First-principles data

Sc-doped layered hexagonal GaN (41.7% of cation sites, layers held flat), ε_xx = ε_yy = +2% referred to the wurtzite phase's (0001) plane, one SQS realization, Ga28Sc20N48; r2SCAN+rVV10; effective coordination number of Ga: 3.5; mean Ga bond length: 1.940 angstrom; effective coordination number of Sc: 4.4; mean Sc bond length: 2.091 angstrom; effective coordination number of N: 3.8; mean N bond length: 1.997 angstrom
GaN with dual cation substitution by Zn (4.17%) and Zr (4.17%) in the layered-hexagonal (h-BN-type) phase, layers held planar, unstressed, disorder represented by a single Ga44Zn2Zr2N48 quasirandom cell; r2SCAN+rVV10; effective coordination number of Ga: 3.5; mean Ga bond length: 1.941 angstrom; effective coordination number of Zn: 3.4; mean Zn bond length: 2.003 angstrom; effective coordination number of Zr: 4.3; mean Zr bond length: 2.086 angstrom
cubic zinc-blende GaN with 4.17% of the cations substituted by Yb, unstressed, disorder represented by a single Ga46Yb2N48 quasirandom cell; r2SCAN+rVV10; effective coordination number of Ga: 4.0; mean Ga bond length: 1.948 angstrom; effective coordination number of Yb: 4.0; mean Yb bond length: 2.151 angstrom; effective coordination number of N: 4.0; mean N bond length: 1.952 angstrom
B-doped wurtzite Ga0.75Sc0.25N with B on 2.08% of cation sites, unstressed, disorder represented by a single Ga35Sc12BN48 quasirandom cell; r2SCAN+rVV10; effective coordination number of Ga: 4.0; mean Ga bond length: 1.954 angstrom; effective coordination number of Sc: 4.0; mean Sc bond length: 2.074 angstrom; effective coordination number of B: 3.9; mean B bond length: 1.655 angstrom
Ga-doped monoclinic Hf0.5Zr0.5O2 (P21/c) with Ga on 18.8% of cation sites and charge-compensating vacancies on 4.69% of O sites, unstressed, disorder represented by a single Hf13Zr13Ga6O61 quasirandom cell; r2SCAN+rVV10; effective coordination number of Ga: 4.7; mean Ga bond length: 1.943 angstrom; effective coordination number of Hf: 6.3; mean Hf bond length: 2.105 angstrom; effective coordination number of Zr: 6.5; mean Zr bond length: 2.133 angstrom
zinc blende GaN co-doped with 2.08% Li and 4.17% Zr on the cation sites, unstressed, disorder represented by a single Ga45Zr2LiN48 quasirandom cell; r2SCAN+rVV10; effective coordination number of Ga: 4.0; mean Ga bond length: 1.946 angstrom; effective coordination number of Li: 4.0; mean Li bond length: 2.030 angstrom; effective coordination number of Zr: 4.0; mean Zr bond length: 2.053 angstrom
wurtzite GaN with charge-compensating vacancies on 4.17% of cation sites and 4.17% of N sites, relaxed lattice, Ga46N46 simulation cell; r2SCAN+rVV10; effective coordination number of Ga: 3.8; mean Ga bond length: 1.934 angstrom; effective coordination number of N: 3.8; mean N bond length: 1.934 angstrom
Ga,F-codoped t-ZrO2 (P42/nmc) with 12.5% Ga on the cation sublattice and 6.25% F on the anion sublattice, unstressed, disorder represented by a single Zr28Ga4O60F4 quasirandom cell; r2SCAN+rVV10 (remark: the tetragonal cell is distorted, and is tetragonal only on average); effective coordination number of Ga: 4.3; mean Ga bond length: 1.904 angstrom; effective coordination number of Zr: 6.4; mean Zr bond length: 2.136 angstrom; effective coordination number of O: 3.1; mean O bond length: 2.101 angstrom
Ca/Ge co-doped rocksalt GaN with 8.33% Ca and 8.33% Ge on the cation sites, unstressed, disorder represented by a single Ga40Ca4Ge4N48 quasirandom cell; r2SCAN+rVV10; effective coordination number of Ga: 5.7; mean Ga bond length: 2.111 angstrom; effective coordination number of Ge: 5.8; mean Ge bond length: 2.043 angstrom; effective coordination number of Ca: 6.0; mean Ca bond length: 2.308 angstrom
(Ga, Ta):HfO2, antipolar orthorhombic Pbca, Ga/(all cations) = 12.5%, Ta/(all cations) = 12.5%, unstressed, disorder represented by a single Hf24Ga4Ta4O64 quasirandom cell; r2SCAN+rVV10; effective coordination number of Ga: 5.8; mean Ga bond length: 2.050 angstrom; effective coordination number of Hf: 6.8; mean Hf bond length: 2.127 angstrom; effective coordination number of Ta: 6.7; mean Ta bond length: 2.045 angstrom
zinc blende GaN with Mg on 16.7% of the cation sites and Hf on 16.7% of the cation sites, stress-free, one quasi-random Ga32Mg8Hf8N48 cell; r2SCAN+rVV10; effective coordination number of Ga: 3.9; mean Ga bond length: 1.957 angstrom; effective coordination number of Hf: 4.0; mean Hf bond length: 2.040 angstrom; effective coordination number of Mg: 4.0; mean Mg bond length: 2.063 angstrom
wurtzite GaN with Li on 12.5% of the cation sites and Ta on 12.5% of the cation sites, stress-free, one quasi-random Ga36Li6Ta6N48 cell; r2SCAN+rVV10; effective coordination number of Ga: 3.8; mean Ga bond length: 1.939 angstrom; effective coordination number of Ta: 3.9; mean Ta bond length: 1.959 angstrom; effective coordination number of Li: 3.7; mean Li bond length: 2.018 angstrom
layered hexagonal (held flat) GaN with Mg on 33.3% of the cation sites and Ta on 16.7% of the cation sites, stress-free, one quasi-random Ga24Mg16Ta8N48 cell; r2SCAN+rVV10; effective coordination number of Ga: 4.3; mean Ga bond length: 2.007 angstrom; effective coordination number of Ta: 4.5; mean Ta bond length: 2.009 angstrom; effective coordination number of Mg: 4.6; mean Mg bond length: 2.108 angstrom
cubic zinc-blende Ga0.75Sc0.25N with 16.7% of the cations substituted by B, unstressed, disorder represented by a single Ga28Sc12B8N48 quasirandom cell; r2SCAN+rVV10; effective coordination number of Ga: 4.0; mean Ga bond length: 1.952 angstrom; effective coordination number of Sc: 3.9; mean Sc bond length: 2.072 angstrom; effective coordination number of B: 3.2; mean B bond length: 1.543 angstrom
rock salt GaN with Mg on 16.7% of the cation sites and Zr on 16.7% of the cation sites, stress-free, one quasi-random Ga32Mg8Zr8N48 cell; r2SCAN+rVV10; effective coordination number of Ga: 5.8; mean Ga bond length: 2.127 angstrom; effective coordination number of Zr: 5.9; mean Zr bond length: 2.188 angstrom; effective coordination number of Mg: 5.8; mean Mg bond length: 2.193 angstrom
zinc blende GaN with Er on 25% of the cation sites, stress-free, one quasi-random Ga36Er12N48 cell; r2SCAN+rVV10; effective coordination number of Ga: 4.0; mean Ga bond length: 1.967 angstrom; effective coordination number of Er: 4.0; mean Er bond length: 2.195 angstrom; effective coordination number of N: 3.7; mean N bond length: 1.998 angstrom
La-doped wurtzite Ga0.75Sc0.25N with La on 16.7% of cation sites, unstressed, disorder represented by a single Ga28Sc12La8N48 quasirandom cell; r2SCAN+rVV10; effective coordination number of Ga: 3.9; mean Ga bond length: 1.975 angstrom; effective coordination number of La: 4.1; mean La bond length: 2.353 angstrom; effective coordination number of Sc: 4.0; mean Sc bond length: 2.106 angstrom
tetragonal (P42/nmc) Hf0.5Zr0.5O2 with Ga on 6.25% of the cation sites and F on 3.12% of the anion sites, stress-free, one quasi-random Hf15Zr15Ga2O62F2 cell; r2SCAN+rVV10 (remark: the tetragonal cell is distorted, and is tetragonal only on average); effective coordination number of Ga: 4.4; mean Ga bond length: 1.895 angstrom; effective coordination number of Hf: 6.4; mean Hf bond length: 2.123 angstrom; effective coordination number of Zr: 6.6; mean Zr bond length: 2.144 angstrom
Gd-doped layered hexagonal Ga0.75Sc0.25N (8.33% of cation sites, layers held flat), unstressed, disorder represented by a single Ga32Sc12Gd4N48 quasirandom cell; r2SCAN+rVV10; effective coordination number of Ga: 3.9; mean Ga bond length: 1.994 angstrom; effective coordination number of Gd: 4.7; mean Gd bond length: 2.265 angstrom; effective coordination number of Sc: 4.6; mean Sc bond length: 2.127 angstrom
Ca/Si co-doped rocksalt GaN with 8.33% Ca and 8.33% Si on the cation sites, unstressed, disorder represented by a single Ga40Ca4Si4N48 quasirandom cell; r2SCAN+rVV10; effective coordination number of Ga: 5.5; mean Ga bond length: 2.096 angstrom; effective coordination number of Si: 5.4; mean Si bond length: 1.919 angstrom; effective coordination number of Ca: 6.0; mean Ca bond length: 2.316 angstrom
polar orthorhombic (Pca21) Hf0.5Zr0.5O2 with Ga on 6.25% of the cation sites and compensating vacancies on 1.56% of the O sites, clamped to the polar phase's (001) plane at 0% biaxial strain, in its own lowest orientation, one quasi-random Hf15Zr15Ga2O63 cell; r2SCAN+rVV10; effective coordination number of Ga: 5.0; mean Ga bond length: 1.965 angstrom; effective coordination number of Hf: 6.7; mean Hf bond length: 2.128 angstrom; effective coordination number of Zr: 6.5; mean Zr bond length: 2.136 angstrom
Hf0.5Zr0.5O2:Ga (Pca2₁, 12.5% cation-site substitution, 3.12% of O sites vacant for charge balance), (001) layer biaxially strained by 0%, one Hf14Zr14Ga4O62 quasirandom cell, no configurational averaging; r2SCAN+rVV10; effective coordination number of Ga: 5.1; mean Ga bond length: 1.960 angstrom; effective coordination number of Hf: 6.4; mean Hf bond length: 2.116 angstrom; effective coordination number of Zr: 6.4; mean Zr bond length: 2.130 angstrom
B-doped wurtzite Ga0.75Sc0.25N with B on 4.17% of cation sites, unstressed, disorder represented by a single Ga34Sc12B2N48 quasirandom cell; r2SCAN+rVV10; effective coordination number of Ga: 4.0; mean Ga bond length: 1.953 angstrom; effective coordination number of Sc: 4.0; mean Sc bond length: 2.071 angstrom; effective coordination number of B: 3.9; mean B bond length: 1.659 angstrom
Ca and Ta co-doped wurtzite GaN (33.3% and 16.7% of cation sites, respectively), unstressed, disorder represented by a single Ga24Ca16Ta8N48 quasirandom cell; r2SCAN+rVV10; effective coordination number of Ga: 3.6; mean Ga bond length: 1.952 angstrom; effective coordination number of Ta: 3.9; mean Ta bond length: 1.956 angstrom; effective coordination number of Ca: 3.9; mean Ca bond length: 2.300 angstrom